DFT results

Q: What does HSE06 on r2SCAN geometries give for a Zn atom (neighbours O at 1.88, 2.02, 2.04 and 2.13 Å; H at 1.70 Å; nearest metal Zn at 2.71 Å; 1.7 Å from the defect) at interstitial H (charge 0; as H on metal; nearest metals Zn at 1.7 Å, Zn at 1.7 Å, Zn at 2.6 Å, Zn at 2.7 Å and Zn at 3.0 Å) in non-crystalline InGaZnO4 formed by cooling at 270 kelvin per picosecond (remark: a learned potential made the glass; this form is never the stable one in HSE06)?
A: The net s spin on the atom (in its PAW sphere) is -0.006 electrons, the net p spin on the atom (in its PAW sphere) is -0.002 electrons and the net d spin on the atom (in its PAW sphere) is 0.064 electrons.